Simulation summary

In experiments on SiO2 (amorphous), the mean surface energy is 0.259 J/m² (296 K, surface in air, HF solution calorimetry). According to GGA-PBE, a (1 1 0)-oriented surface of stishovite (silicon(IV) oxide) in #136 (9.0 Å film) has a specific surface energy of 1.16 J/m^2.